First-principles data

| crystal | symmetry | functional | remark | result |
|---|---|---|---|---|
| rhombohedral Sc2Pd4GaSn | R-3m | r²SCAN | - | plasma energy 4.50 eV; rms band velocity at the Fermi level 5.24 ×10⁵ m/s; ρ·λ 13.4 ×10⁻¹⁶ Ω m²; smallest intraband plasma frequency 4.31 eV; highest plasma frequency ωp in any direction 4.60 eV; resistivity–mean free path product along the best axis 13.0 ×10⁻¹⁶ Ω m² |
| orthorhombic KV4O10 | Cmcm | r2SCAN+U | - | plasma energy 0.93 eV; rms band velocity at the Fermi level 1.80 ×10⁵ m/s; ρ·λ 105 ×10⁻¹⁶ Ω m²; smallest intraband plasma frequency 0.01 eV; highest plasma frequency ωp in any direction 1.60 eV; resistivity–mean free path product along the best axis 35.5 ×10⁻¹⁶ Ω m² |
| LaFeAsO | P4/nmm | r²SCAN | - | separation of the two highest valence bands in the VBM spin channel 0.63 eV |
| Y2CuZnAs2O2 | P-4m2 | r²SCAN | metallic, and in good metals electrons carry most of the heat | Pugh ratio (K/G) 2.10; longitudinal sound velocity 4.82 km s⁻¹; shear sound velocity 2.60 km s⁻¹; average speed of sound 2.91 km s⁻¹; Debye temperature θD 338 K; amorphous limit of the lattice thermal conductivity 0.85 W/(m·K) |